Task: estimate the MS2 result for ordered Cd$_{0.25}$Zn$_{0.75}$O (P$\bar{4}$3m) (in the MgZn$_{3}$O$_{4}$ lattice).
Answer: hole mass (harmonic mean over directions) 0.222 m_e

Task: estimate the PBEsol result for rhombohedral BaTiO$_{3}$ (+1.5% uniaxial strain parallel to [0001]) (remark: doubtful).
Answer: hole mass (harmonic mean over directions) 1.219 m_e

Measurements on PbS (Fm-3m) find a hole mass of 0.1 m_e (approximate).
Task: estimate the TASK result for galena (PbS).
Answer: hole mass (harmonic mean over directions) 0.155 m_e

Measurements on unstrained CdS (wurtzite, P63mc) find a hole mass of 0.8 m_e.
Task: estimate the GLLB-SC result for zinc-blende CdS (biaxially strained by -1.2% in the (001) plane).
Answer: hole mass (harmonic mean over directions) 0.406 m_e